compound & case & functional & calculated E$_{gap}$ [eV] \\
\hline
ordered W$_{0.5}$Mo$_{0.5}$ & (001)-oriented film, thickness ≈ 9 Å, indexed as {110} in the underlying cubic cell, Ta substituted for the outermost Mo & DFT-PBE & 0.0 \\